{"compound": "Y2NiSiO6", "space_group": "C2/c", "method": "r2SCAN+U", "volume [Å³ per atom]": 12.6}
{"compound": "Ta₂Ir₅Si", "space_group": "Pmm2", "method": "r2SCAN", "volume [Å³ per atom]": 15.3}